Computed values

With PET-MAD-S 1.6 (machine-learned potential), we obtain for rhombohedral In4Al4NAs7 (R3m) a bulk modulus of 67 GPa.

With PET-OMat-S (machine-learned potential), we obtain for Ga5PAs2Sb2 (Imm2) a bulk modulus of 54 GPa.